First-principles data

- beta-bismuth monoiodide, temperature: 600, bands: hse06, doping: 20: r2SCAN's bands fitted to HSE06's (without spin-orbit coupling) HSE06 bandgap used in the calculation (negative if the bands overlap) 1.24 eV